First-principles data

Within DFT-r2SCAN, CeZr3C2N2 (space group P21/m) is found to have a ρ of 7.16 g/cm³, a ΔE vs. competing phases of 40 meV/atom, a cohesive energy per atom of 7.14 eV atom⁻¹ and an electronic density of states at the Fermi level N(EF) of 0.37 per eV per atom.
Within the study of doping limits (r2SCAN+rVV10, against HSE06's band edges), MoSeS (molybdenum sulfide selenide) (space group No. 58) is found to have an n-type doping limit (E_CBM − EF) of -1.04 eV.
TaAu3Te4 (space group No. 215) was studied in r2SCAN+rVV10, where its net spin moment equals 0.00 μ_B/atom.
Within DFT-HSE06, Be2CaAs2 (space group No. 62) is found to have a calculated minimum direct band gap of 1.06 eV and a calculated band gap with SOC of 1.00 eV.